Formula; Symmetry; Case; Method; Remark; Result; experimental value
RbCu2I3; Cmcm, No. 63; -; hybrid DFT (HSE06); -; theoretical Eg (direct) 3.50 eV; -
BaSrFe2O6; R-3m, No. 166; -; DFT (r2SCAN); -; theoretical Eg (direct) 0.63 eV; -
NO3Br; Cmc21; -; hybrid DFT (HSE06); -; theoretical Eg (direct) 3.71 eV; -
Lu2TeO6; P21212; -; hybrid DFT (HSE06); -; "theoretical Eg (direct) 5.26 eV; ρ 8.00 g cm⁻³; energy relative to competing phases 20 meV per atom"; -
TlBiI4; P2/c; -; hybrid DFT (HSE06); -; theoretical Eg (direct) 2.70 eV; -
LaTaO4; I4_1/a, No. 88; -; hybrid DFT (HSE06); -; "theoretical Eg (direct) 6.56 eV; ρ 7.53 g cm⁻³; energy relative to competing phases 15 meV per atom"; -
Ga(OH)3·H2O; Pc; no spin; r2SCAN+U+rVV10; -; theoretical Eg (direct) 5.06 eV; -
HgZnGeS4; P-42c, No. 112; -; hybrid DFT (HSE06); -; "theoretical Eg (direct) 2.67 eV; theoretical band gap with SOC 2.45 eV; ρ 4.68 g cm⁻³; energy relative to competing phases 19 meV per atom"; -
BaCaTc2O6; Pmn2_1, No. 31; -; DFT (r2SCAN); -; theoretical Eg (direct) 1.45 eV; -
Ca6PtI10; P-1, No. 2; -; hybrid DFT (HSE06); -; theoretical Eg (direct) 3.16 eV; -
Ag2BaSnS4; I222; -; hybrid DFT (HSE06); -; "theoretical Eg (direct) 2.08 eV; ρ 4.85 g cm⁻³; energy relative to competing phases -48 meV per atom"; density = 5.003 g/cm³ (orthorhombic, single crystal, X-ray density)
AgMn2FeSe4; P-42m, No. 111; -; hybrid DFT (HSE06); -; theoretical Eg (direct) 1.84 eV; -
Cu2InAlS4; I-4, No. 82; -; hybrid DFT (HSE06); -; theoretical Eg (direct) 2.07 eV; -
LaB3O6; R3, No. 146; -; hybrid DFT (HSE06); -; "theoretical Eg (direct) 7.34 eV; ρ 5.11 g cm⁻³; energy relative to competing phases 30 meV per atom"; LaB3O6 (monoclinic, C2/c): density = 4.18 g/cm³ (single crystal)
CsAgPdCl6; F-43m, No. 216; -; hybrid DFT (HSE06); -; theoretical Eg (direct) 1.15 eV; -
CoF3; C2/c, No. 15; -; r2SCANh; -; "theoretical Eg (direct) 2.93 eV; ρ 4.00 g cm⁻³"; CoF3 (R-3c): density = 3.89 g/cm³ (293 K)
Dion–Jacobson CsBa2Nb3O10; -; -; hybrid DFT (HSE06); -; "theoretical Eg (direct) 3.29 eV; ρ 5.65 g cm⁻³; energy relative to competing phases -9 meV per atom"; -
KZn4As3; R-3m, No. 166; -; hybrid DFT (HSE06); -; theoretical Eg (direct) 0.69 eV; -
NaLaS2; P4/mmm; -; hybrid DFT (HSE06); -; "theoretical Eg (direct) 1.58 eV; ρ 3.79 g cm⁻³; energy relative to competing phases 78 meV per atom"; -
DyAsO4; I41/amd; -; hybrid DFT (HSE06); 4f levels left out; theoretical Eg (direct) 6.27 eV; -
LiGdCl4; I4_1/a, No. 88; -; DFT (PBE); -; theoretical Eg (direct) 2.17 eV; -
Zr2ON2; Fddd, No. 70; -; hybrid DFT (HSE06); -; theoretical Eg (direct) 2.39 eV; -
NaAuC2; P4/mmm; -; hybrid DFT (HSE06); -; theoretical Eg (direct) 2.07 eV; -
CsKAu2Cl6; Cm, No. 8; -; HSEsol; -; "theoretical Eg (direct) 2.16 eV; ρ 4.28 g cm⁻³"; -